With r2SCAN, we obtain for an isolated O impurity in cubic cerium nitride (Fm-3m) a heat of solution of O on N's site of -6.51 eV, a heat of solution of O on N's site at saturation of -0.01 eV and a change of volume by one atom of O on N's site of -0.2 Å³. With r2SCAN, we obtain for the (2-1-12) surface of Ca9As2Se6 (P-31m) a surface energy of 0.45 J/m2. Calculations on tetragonal B3Ba5KO9Te (I4/mcm) with HSE06 yield a volume of 18.3 Å³/atom. With PBEsol, we obtain for rhombohedral AuC2Nb2STa (R3m) a shear modulus of 87 GPa and a Young's modulus of 229 GPa. With r2SCAN, we obtain for triclinic K2O4Zr (P-1) (nonmagnetic calculation) a bulk modulus of 40 GPa. Calculations on the (211) surface of L12 Pt3Sn (Pm-3m) with PBEsol yield a surface energy of 1.72 J/m2. With r2SCAN+rVV10, we obtain for rhombohedral C2LaTa (R-3m) a density of 9.85 g/cm³, an energy above competing phases of 177 meV/atom, a cohesive energy of 7.32 eV/atom and a states at Fermi level of 0.24 per eV per atom. Calculations on hexagonal NiPTb (P63/mmc) with r2SCAN yield a formation energy of -1.35 eV/atom. Calculations on the (010) surface plane of orthorhombic Ni2Si3Ti3 (Cmcm) (nonmagnetic calculation) with r2SCAN yield a work function of 3.97 eV. Calculations on the (0001) surface plane of hexagonal KLuO2 (P63/mmc) with r2SCAN+rVV10 yield a semilocal ionisation energy of 1.22 eV and a semilocal electron affinity of -3.04 eV. Calculations on rhombohedral neodymium aluminate (R-3c) with r2SCAN yield an electronic permittivity by r2SCAN of 4.24. Calculations on the (0001) surface plane of trigonal Hf2I2N (P-3c1) with r2SCAN+rVV10 yield a surface energy of 0.16 J/m2. With r2SCAN+rVV10, we obtain for triclinic AgAsS2 (P-1) (nonmagnetic calculation) a formation energy of -0.14 eV/atom. Calculations on tetragonal BaMgO10Si4 (P4/ncc) with r2SCAN yield a volume of 14.3 Å³/atom. Calculations on triclinic Cl10Er6Pt (P-1) with r2SCAN+rVV10 yield a volume of 26.5 Å³/atom. Calculations on the (010) surface plane of orthorhombic As4CaSr2 (Fdd2) with r2SCAN (remark: on (010), N next to Ca and Sr, H to As) yield an energy of NH3's fragments side by side in r2SCAN of -0.48 eV. With the study of doping limits (r2SCAN, against HSE06's band edges), we obtain for tetragonal Al5BeLi4Mg4NaTe20Zn5 (I-4) a n-type doping limit below the conduction-band bottom of 1.24 eV, a p-type doping limit above the valence-band top of 1.09 eV and a lower doping limit of 1.09 eV. With r2SCAN+rVV10, we obtain for the (11-26) surface plane of rhombohedral Cs6OSn (R3m) (remark: perhaps lowered by a distortion) a surface energy of 0.22 J/m2. Calculations on the (110) surface plane of cubic AgCu4Tb (F-43m) with r2SCAN yield a work function of 4.14 eV. Calculations on the (110) surface plane of orthorhombic Al2CuRh (Cmme) with r2SCAN+rVV10 yield a surface energy of 1.93 J/m2. Calculations on Hf3GaGe4Te (I-4m2) with r2SCAN+rVV10 yield a volume of 18.8 Å³/atom. With the study of adsorption in BEEF-vdW (on RPBE's structures), we obtain for the (131) surface plane of monoclinic C3TiV2 (C2/m) a spread of the adsorption energy of H over BEEF-vdW's ensemble of 0.10 eV. With r2SCAN, we obtain for the (0001) surface of Zr4Au2C3 (P-3m1) a surface energy of 0.82 J/m2. Calculations on tetragonal GeLiN4VZn (I-4) with derived from HSE06, and from the study of doping limits (r2SCAN+rVV10, against HSE06's band edges) yield a span between the two doping limits of 0.59 eV.